According to r²SCAN, WNi2Rh3 [Cmmm] has an average QTAIM atomic volume of W of 12.8 Å3, an average QTAIM atomic volume of Ni of 10.8 Å3 and an average QTAIM atomic volume of Rh of 14.6 Å3.
At the r²SCAN level, LiTaH4 [P4/mmm] shows an electronic density of states N(E_F) with SO coupling of 0.05 per eV per atom and an atomization energy per atom with SOC of 3.35 eV/atom.
According to r²SCAN, Mg3Pd2Cu [P4/mmm] has an imaginary part of the dielectric constant due to interband transitions at 0.5 eV of 64, an imaginary part of the dielectric constant due to interband transitions at 0.75 eV of 29, an imaginary part of the dielectric constant due to interband transitions at 1 eV of 16, an imaginary part of the dielectric constant due to interband transitions at 1.25 eV of 11, an imaginary part of the dielectric constant due to interband transitions at 1.5 eV of 7.6 and an imaginary part of the dielectric constant due to interband transitions at 2 eV of 6.6.
At the r²SCAN level, the 237Np Mössbauer spectrum of NpH2 [Fm-3m] shows a Np isomer shift δ (vs. NpAl2) of 13 mm/s.